crystal; space group; system; functional; remark; result
clean (0001) surface of ruthenium; -; "surface Ru atom (bonded to H and 9 Ru; level with the adsorbate-free surface's top heavy atom) beside reacted GaEt3 (split into C2H5Ga (on Ru) and 2 × C2H5 (on Ru)), θ = 0.99 nm⁻²"; r2SCAN+rVV10; other products may be lower; "Ru–H bond length 2.05 Å; min. Ru-Ru bond distance 2.56 Å; longest Ru-Ru bond distance 2.74 Å"
sigma-9 (114)[1-10] symmetric tilt grain boundary in bcc W containing Co; -; one impurity atom per 0.85 nm²; DFT (PBEsol); only its sign in r2SCAN was checked against measurements; Rice-Wang ΔW_sep per solute, most favorable free-surface site on either side of the fracture (< 0 embrittling) 0.00 eV
gas-phase bond fission of BiBr2 yielding BiBr + Br; -; -; PBE0-D3(BJ)//ωB97X-D3(BJ); not checked against measurements; bond strength (BDE, 0 K) 2.33 eV
the reaction SiH2Cl2* → SiHCl2* + H* on Ni/Si-terminated NiSi(111); -; -; harmonic transition-state theory on RPBE//rev-vdW-DF2; -; "log10 of the reverse rate constant in s⁻¹ at 300 °C, per site at unit coverages -0.6; log10 γ at 300 °C, γ = reaction probability per gas-surface collision -8.6"
twin boundary on the (214) plane in C11b MoSi2; -; -; RPBE; not checked against measurements; specific grain boundary energy 1.916 J m⁻²
dried amorphous SiO2, with strained, exposed Si and 1.4 free OH per nm²; -; Si3H8 adsorbed, 1.45 nm² cell, gas at 10 Pa; transition-state theory on ωB97M-V//r2SCAN+rVV10; "not checked against measurements; one patch of a glass that a learned potential made; the slab has a lower form"; log10 θ_mol,eq (fractional, non-reactive) at 250 °C -7.5
gas-phase reaction Ru(hfac)2(CO)2 → Ru(hfac)2(CO) + CO; -; hfac: hexafluoroacetylacetonato; PBE0-D3(BJ); -; "Ru-C internuclear distance to the outgoing ligand in the undissociated reactant 1.873 Å; sum of Wiberg-Mayer bond orders to the leaving ligand 1.02; reciprocal of the compliance constant of the bond that breaks 298 N/m; Bader charge of the leaving ligand in the reactant -0.06 e; vertical electronic dissociation energy (unrelaxed fragments) 227 kJ mol⁻¹"
a (001) superlattice of anatase TiO2 and GeO2; -; 1 and 1 cation planes in turn, stress-free, space group I-4m2, the ideal anatase cell's axes a ≤ b; DFT-LDA; not checked against measurements; "lattice constant a 3.667 Å; lattice constant b 3.667 Å; lattice constant c 9.610 Å; volume per f.u. 32.30 Å³"
anatase (TiO2); -; substitutional Bi impurity at the Ti site, energetically preferred configuration in each charge state; hybrid DFT (HSE06); not checked against measurements; "relaxation volume (charge state -1, electron reservoir at the VBM) 20.6 Å³; relaxation volume (charge state -1, electron reservoir at the CBM) 20.8 Å³; rate of change of the formation energy with equibiaxial tensile strain in (001), charge -1, Fermi level at the top of the valence band -220 meV/%; formation energy strain slope, uniaxial tension ∥ [100], q = -1, E_F − E_VBM = 0 -87 meV/%"
HfCp2Me2 adsorbed on amorphous HfO2 with 6.7 OH per nm²; -; undissociated, 0.84 molecules/nm²; HSE06-D3//r2SCAN+rVV10; "not checked against measurements; one small patch, and a learned potential made the glass"; adsorption energy (negative if bound) -1.51 eV
the gas-phase reaction Ti(NHtBu)(NMe2)3 → Ti(NH2)(NMe2)3 + Me2C=CH2; -; -; ωB97M(2)//PBE0-D3(BJ); not checked against measurements; Δ‡H at 298 K (one step) 285.3 kJ mol⁻¹
Ru at a Σ = 13 (431)[-111] symmetric tilt GB in body-centred cubic Mo; -; one impurity atom per 1.01 nm²; DFT (PBEsol); only its sign in r2SCAN was checked against measurements; Rice-Wang ΔW_sep per solute, most favorable free-surface site on either side of the fracture (< 0 embrittling) 0.06 eV
Sn_Mo-V_S defect pair in a free-standing 2H-MoS2 monolayer; -; -; hybrid DFT (HSE06); not checked against measurements; formation energy when neutral (from α-Sn, bcc Mo and α-S) 7.41 eV
reaction [Co(H2O2)(O2)(H2O)4]⁺ + HO2⁻ ⇌ [Co(HO2)(H2O2)(O2)(H2O)3] + H2O in water; -; ligand, in any protonation state: peroxide; PBE0-D3(BJ)/SMD//B3LYP-D4 with 12 explicit outer waters; "the same calculation in ωB97M-V/SMD missed its lab check; the method's mean absolute error on like measurements is 2.2 log units; a ligand is largely a radical, so the oxidation state is only formal"; lg K for complex formation at 25 °C 1.3
hydrogen-free a-SiOC containing 9 at.% carbon (Si42C10O64 cell); -; reaction Si-C + HF → Si-F + H-C of one molecule with one Si-C bond, at one 2.05 Å bond picked for a low transition state, with the attacked Si bonded to 2 O and 2 C, and the leaving C to 4 Si at angles of 100°, 101° and 113° to the bond, in the product; r2SCAN+rVV10; the glass is a bond-switching model; "r(Si_attacked–C_leaving) 3.38 Å; Si–F_mol distance at the attacked Si 1.61 Å; separation of the migrating hydrogen from the molecule-derived fluorine 3.79 Å; distance between the leaving C and the transferred H 1.10 Å"
TiSi; Pnma, No. 62; (101) surface plane, outer planes as cut: TiSi/Ti/Ti/TiSi at depths of 0.0/1.0/1.4/2.4 Å, axes: 6.5 × 3.6 × 5.0 Å; RPBE//rev-vdW-DF2; not checked against measurements; E_surf (at mid-range chemical potentials) 2.52 J m⁻²
H2O adsorbed on Cl-terminated Si(100)-(2×1) with one Cl per dimer atom; -; undissociated, 0.85 molecules/nm²; r2SCAN+rVV10; not checked against measurements; adsorption energy (negative if bound) -0.39 eV
reaction AlH2(dmap)* → AlH2* + dmap* on Al/Ni-terminated NiAl(110); -; dmap: 1-dimethylamino-2-propoxide; r2SCAN+rVV10//rev-vdW-DF2; this method puts whole depositions too far uphill; ΔE of reaction with adsorbates at infinite separation 0.79 eV
O vacancy with added N near the amorphous Al2O3/amorphous InGaZnO4 interface; -; 2.0 angstroms inside the Al2O3 (amorphous) from interface 1; hybrid DFT (HSE06); "one site in one model; a metastable level; includes a wider rearrangement of the stack; this method missed its lab check"; (0/-1) charge transition level above the VBM of amorphous InGaZnO4 1.31 eV
non-crystalline In–Ga–Zn oxide with [In]:[Ga]:[Zn] = 10:1:1; -; O atom (neighbours In at 2.08 Å (which has 6 O), In at 2.12 Å (5 O), In at 2.17 Å (5 O)), defect-free, melt-quenched sample 4, broadened by 1 eV, energy scale aligned to the experimental peak of ZnO; r2SCAN with half a core hole; "such values missed their lab check; a learned potential made the glass"; "O K-edge absorption onset at a cross section of 0.25 Mb 530.70 eV; centre of gravity of the oxygen K-edge X-ray absorption spectrum over 528–548 eV 538.43 eV; oxygen K-edge absorption peak energy (1st of 4 peaks) 532.7 eV; O K-edge NEXAFS peak energy (2nd peak out of 4) 536.9 eV; O K-edge photoabsorption peak location (no. 3 of 4) 540.1 eV; O K-edge XAS peak position (4th of 4 peaks) 541.8 eV"
Al; Fm-3m, No. 225; uniaxial strain ε_zz, z ⊥ (100), ε_xx = ε_yy = ε_xy = 0; RPBE; "not checked against measurements; in r2SCAN an instability sets in before the peak"; "theoretical strength in uniaxial strain, taken at the first true-stress peak 11.8 GPa; engineering tensile strain at peak stress 33 %"
*CH3CH2CHC → *CH3CHCHC + *H on Mo3Si(110) (Si-terminated); -; -; harmonic transition-state theory on r2SCAN+rVV10//rev-vdW-DF2; the same calculation in rev-vdW-DF2 missed its lab check on barriers; "log10(k_f/s⁻¹) at 200 °C 2.6; log10(k_f/s⁻¹) at 300 °C 4.3; log10(k_f/s⁻¹) at 400 °C 5.6; log10 of the reverse rate constant in s⁻¹ at 300 °C, per site at unit coverages 5.6"
amorphous Ga2O3 (a-Ga2O3); -; "Ga atom (bonded to 5 O; 2.46 Å from the defect) at interstitial H (charge -1; as a hydroxyl; nearest metals Ga at 2.4 Å, Ga at 2.5 Å, Ga at 2.5 Å, Ga at 2.6 Å and Ga at 2.7 Å)"; DFT (r2SCAN); "such values missed their lab check; a learned potential made the glass; metals trap two of the electrons, and in HSE06 such forms are almost never as stable as charge +1; includes a lasting rearrangement of the glass"; "nuclear quadrupole coupling constant C_Q of ⁷¹Ga -12.9 MHz; asymmetry η_Q of the quadrupole coupling tensor 0.80"
isolated neutral B–Zn atom pair; -; lowest-energy electronic solution found, head-on encounter, energy as E_CM; scalar-relativistic CCSD(T); not checked against measurements; "internuclear separation at closest approach for E = 1000 eV 0.3271 Å; internuclear separation at closest approach for E = 3000 eV 0.2006 Å"
rearranged form of amorphous InGaZnO4 with OH, after adsorbing 1.7 HF per nm²; -; removal of one surface atom as H2O(g), 1.16 nm² cell; r2SCAN+rVV10; "not checked against measurements; a rebuilt layer, which a real surface needn't reach; an upper bound; one patch of a glass that a learned potential made"; lowest removal energy found among the sites, with any ligands supplied by the surface 2.13 eV
gas-phase dissociative electron attachment e⁻ + HtBu-amd → (CH3)2CNC(CH3)NHC(CH3)3 + CH3⁻; -; parent molecule: N,N'-di-tert-butylacetamidine; PBE0-D3(BJ)//ωB97X-D3(BJ); not checked against measurements; thermodynamic threshold (T = 0 K) 3.00 eV
NbAl3; I4/mmm, No. 139; O_i migration, along [001], the slowest diffusion direction; r2SCAN+rVV10 + harmonic transition-state theory on rescaled r2SCAN geometries and vibrations; not checked against measurements; "base-10 logarithm of the diffusivity D (m²/s) at 100 °C -24.8; base-10 logarithm of the diffusivity D (m²/s) at 400 °C -16.4; base-10 logarithm of the diffusivity D (m²/s) at 800 °C -12.5; diffusion activation energy Q (from the slope of the Arrhenius plot at 400 °C) 1.39 eV; log₁₀ of the diffusivity prefactor in m²/s at 400 °C -6.0"
bare TiN(100); -; "reaction C4H9S* + H2 → BuSH + H* at a full inhibitor layer of butanethiol (bound by BuSH → C4H9S* + ½ H2; 5.6 per nm²), 1.78 nm² cell, gas at 10 Pa"; transition-state theory on optB88-vdW//r2SCAN+rVV10; "r2SCAN+rVV10 missed its lab check on layers' densities and losses; with estimated vibrations"; "Arrhenius desorption energy E_des of the gaseous product, T = 250 °C 0.89 eV; log10 of the first-order rate constant for desorption of the gaseous product in s⁻¹ at 250 °C 10.3"
bare copper(111); -; "reaction Hthd → C11H19O2* + H* (by C-H scission; Hthd = 2,2,6,6-tetramethyl-3,5-heptanedione (enol)), 1.48 nm² surface unit cell"; rev-vdW-DF2//r2SCAN+rVV10; not checked against measurements; energy change of reaction from isolated reactants to adsorbed products 0.19 eV
gaseous SnMe2(vinyl); -; name: dimethyl(vinyl)tin; ωB97M-V//ωB97X-D3(BJ); -; "Sn 5p component of the MO emptied upon vertical ionization 58 %; C 2p component of the MO emptied upon vertical ionization 18 %; Sn 5s component of the MO emptied upon vertical ionization 14 %; H 1s component of the MO emptied upon vertical ionization 5 %; rms radius of the hole orbital for vertical ionization 2.0 Å"
layered hexagonal phase of Ga0.75Sc0.25N with an yttrium cation fraction of 16.7%, constrained to stay flat; -; zero pressure, one Ga28Sc12Y8N48 SQS; DFT (r2SCAN); not checked against measurements; "a 3.534 Å; c 4.668 Å"
non-crystalline In–Ga–Zn oxide with [In]:[Ga]:[Zn] = 5:1:3; -; "O atom (bonded to 2 Ga and 2 Zn; 3.51 Å from the defect) at an O vacancy holding one H (charge +1; as H on metal; the missing O was bonded to 1 Ga and 2 Zn; nearest metals Ga at 1.9 Å, Zn at 2.0 Å, Zn at 2.3 Å, In at 3.0 Å and Ga at 3.4 Å)"; DFT (r2SCAN); "such values missed their lab check; a learned potential made the glass"; "¹⁷O quadrupolar coupling constant C_Q 3.19 MHz; asymmetry η_Q of the quadrupole coupling tensor 0.82"